r2SCAN with HSE06 band edges + a polaron self-interaction correction gives tantalum incorporated on the zirconium sublattice in monoclinic zirconium oxide (dopant-favourable growth limit, (Δμ_Ta, Δμ_Zr) = (-0.09, -2.66) eV with respect to the elements) (remark: not checked against measurements) a formation energy with Fermi level at valence band top (charge 0) of 0.40 eV.